First-principles data

With GGA-PBEsol, we obtain for SrB₆ (Pm3̄m, #221) (remark: without LO-TO splitting) a highest optical phonon frequency at Γ of 1247 1/cm.

With LDA, we obtain for ScNiAs (F4̄3m, #216) a formation enthalpy of -1.08 eV per atom.

Calculations on AlIn₅SbAs₅ (Pm, #6) with MACE-MPA-0 (machine-learned potential) yield a min. optical phonon freq. at Γ (imag. as negative) of 38.88 1/cm.

With rVV10, we obtain for Ruddlesden-Popper Sr2ZrO4 (I4/mmm) (at 4 GPa) a calculated E_gap of 3.33 eV.

Calculations on LiCoPO₄ (I4̄, #82) with GGA-PBEsol yield a formation enthalpy of -1.92 eV per atom.

With GGA-PBE, we obtain for ordered SrHf₀.₅Ti₀.₅O₃ (Amm2, #38) (-1.5% (100) biaxial strain) a volume of 13.2 Å³ per atom.

Calculations on TiCr2Ta3C6 (P3) with GGA-PBE yield a DOS within ~0.4 eV of EF of 0.498 states/eV per atom.

With SevenNet-l3i5 (machine-learned potential), we obtain for Bi₄PO₄I (C2/m, #12) (remark: without LO-TO splitting) a highest optical phonon frequency at Γ of 446 1/cm.